Task: estimate the GGA-PBEsol result for YOsB2 in No. 62 (r2SCAN-relaxed structure, b < a < c).
Answer: mean Fermi velocity 2.24 ×10⁵ m/s

Q: What does LAK give for HfOs2 in No. 194 (structure optimized with r2SCAN)?
A: The mean Fermi velocity is 2.89 ×10⁵ m/s.

Q: What does HSE give for HfB12 (hafnium dodecaboride) in No. 225 (structure optimized with r2SCAN)?
A: The mean Fermi velocity is 13.3 ×10⁵ m/s.

Q: What does HSE give for Li2Ca in No. 227 (structure optimized with r2SCAN)?
A: The mean Fermi velocity is 8.64 ×10⁵ m/s.

Q: What does r²SCAN give for BaAg2 in No. 191 (structure optimized with r2SCAN)?
A: The mean Fermi velocity is 7.67 ×10⁵ m/s.

Q: What does r2SCAN+SOC give for LaPd2In in No. 194 (structure optimized with r2SCAN)?
A: The mean Fermi velocity is 6.38 ×10⁵ m/s.

Task: estimate the GGA-PBEsol result for CsCl-type TiFe (structure optimized with r2SCAN).
Answer: mean Fermi velocity 5.62 ×10⁵ m/s

Q: What does HSE give for CsHg in No. 2 (crystal structure from r²SCAN, cell edges a, b, c in order of increasing length)?
A: The mean Fermi velocity is 3.88 ×10⁵ m/s.